{"compound": "Ga2CaAs2", "space_group": "R-3m", "method": "DFT (r2SCAN)", "shear elastic modulus [GPa]": 44, "Young's modulus E [GPa]": 107}
{"compound": "Zr2Gd3B10", "space_group": "P6/mmm", "method": "DFT-PBE", "shear elastic modulus [GPa]": 173, "Young's modulus E [GPa]": 395}
{"compound": "BeCaSi", "space_group": "P63/mmc", "method": "r²SCAN+rVV10", "shear elastic modulus [GPa]": 58.4, "Young's modulus E [GPa]": 136}
{"compound": "MnPbBa2O6", "space_group": "Fm-3m", "method": "DFT-PBE", "shear elastic modulus [GPa]": 74, "Young's modulus E [GPa]": 185}
{"compound": "Co2WNbTa2", "space_group": "Fmm2", "method": "DFT (r2SCAN)", "shear elastic modulus [GPa]": 95, "Young's modulus E [GPa]": 252}
{"compound": "dolomite-type MgCdC2O6", "space_group": "R-3", "method": "DFT (r2SCAN)", "shear elastic modulus [GPa]": 52, "Young's modulus E [GPa]": 134}
{"compound": "V2TbK2RbO8", "space_group": "P-3m1", "method": "r²SCAN+rVV10", "shear elastic modulus [GPa]": 31, "Young's modulus E [GPa]": 77}
{"compound": "SrSi2", "space_group": "P4332", "method": "r²SCAN+rVV10", "shear elastic modulus [GPa]": 36, "Young's modulus E [GPa]": 91}
{"compound": "WMoN2", "space_group": "P63/mmc", "system": "no spin", "method": "DFT (r2SCAN)", "shear elastic modulus [GPa]": 240, "Young's modulus E [GPa]": 594}
{"compound": "Be2GdSi2", "space_group": "I4/mmm", "method": "DFT (r2SCAN)", "shear elastic modulus [GPa]": 35.6, "Young's modulus E [GPa]": 95.5}
{"compound": "Bi2O3", "space_group": "Pnma", "expt.": "Bi2O3 (β (tetragonal)): Young's modulus 90 GPa (490 nm film on fused quartz, (021) oriented, nanoindentation)", "method": "r²SCAN+rVV10", "shear elastic modulus [GPa]": 26, "Young's modulus E [GPa]": 61}
{"compound": "GaMnPt2", "space_group": "I4/mmm", "method": "DFT (r2SCAN)", "shear elastic modulus [GPa]": 56.5, "Young's modulus E [GPa]": 154}
{"compound": "double perovskite MoNiBa2O6", "method": "r²SCAN+U", "shear elastic modulus [GPa]": 77, "Young's modulus E [GPa]": 195}
{"compound": "GaNiPt2", "space_group": "I4/mmm", "method": "DFT (r2SCAN)", "shear elastic modulus [GPa]": 76.2, "Young's modulus E [GPa]": 205}
{"compound": "BaMgGe", "space_group": "P4/nmm", "method": "DFT (r2SCAN)", "shear elastic modulus [GPa]": 24.8, "Young's modulus E [GPa]": 60}
{"compound": "Ti3LiC2", "space_group": "P63/mmc", "system": "no spin", "method": "DFT (r2SCAN)", "shear elastic modulus [GPa]": 43, "Young's modulus E [GPa]": 110}
{"compound": "ZnSi4P4Br2", "space_group": "R-3m", "method": "r²SCAN+rVV10", "shear elastic modulus [GPa]": 25, "Young's modulus E [GPa]": 61}
{"compound": "YNi2B2", "space_group": "C2/c", "method": "DFT-PBE", "shear elastic modulus [GPa]": 69, "Young's modulus E [GPa]": 181}
{"compound": "tetragonal Cu2S", "method": "r²SCAN+rVV10", "shear elastic modulus [GPa]": 33, "Young's modulus E [GPa]": 90}
{"compound": "Os2ReU2", "space_group": "Cmcm", "system": "no spin", "method": "DFT (r2SCAN)", "shear elastic modulus [GPa]": 92.9, "Young's modulus E [GPa]": 247}
{"compound": "TiVNi2Si2", "space_group": "P21/m", "system": "no spin", "method": "DFT (r2SCAN)", "shear elastic modulus [GPa]": 109, "Young's modulus E [GPa]": 277}
{"compound": "Zn3Li4O5", "space_group": "I-4m2", "method": "DFT-PBE", "shear elastic modulus [GPa]": 51, "Young's modulus E [GPa]": 130}
{"compound": "CuBi2KS4", "space_group": "Cmcm", "method": "r²SCAN+rVV10", "shear elastic modulus [GPa]": 24, "Young's modulus E [GPa]": 61}
{"compound": "TaSn2CrO6", "space_group": "R3", "method": "r²SCAN+rVV10", "shear elastic modulus [GPa]": 29, "Young's modulus E [GPa]": 71}